DFT results

* ordered Ga0.2Al0.8P [I-4]: PBEsol+D3(BJ) calculated band gap 1.47 eV
* TaScO4 [I-4m2], under uniaxial strain of -2.25% in the [001] direction, other dimensions fixed: HSE06 calculated smallest direct gap 3.998 eV
* Zn3BeSe4 [Pm]: r2SCAN calculated band gap 2.39 eV
* Ga3CuAs2Te2 [P-4m2]: PET-OMat-S (machine-learned potential) volume 26.0 Å³/atom
* quaternary Heusler MnCoNiSn [F-43m]: LDA+SOC density of states within about 0.2 eV of the Fermi level 0.921 states/eV per atom, largest spin moment on one atom 3.280 μB, largest orbital moment on one atom, in size 0.049 μB
* SnMoTa3P3 [Amm2]: PBEsol elastic Debye temperature 370.1 K
* NiTa3 [P4/mmm]: HSE06 lowest optical phonon at the zone centre (negative if imaginary) 83.10 cm⁻¹
* alpha-GeS, [010]–[100] shear strain: +1.5%: optB88-vdW lowest optical phonon at the zone centre (negative if imaginary) 41.60 cm⁻¹
* PtPdAs4 [P21/c]: LDA energy of mixing from PtAs2 and PdAs2 in the Pa-3 structure 0.813 meV/atom
* CuRbO2 [Cmcm], constrained to the CsCuO2 lattice: DD-r²SCANH calculated smallest direct gap 4.940 eV
* Cu3Y2LaO6 [C2/m]: SOGGA calculated band gap 2.53 eV
* BaTa2O6 [Pbam]: r2SCAN mean electron mass 2.66 m_e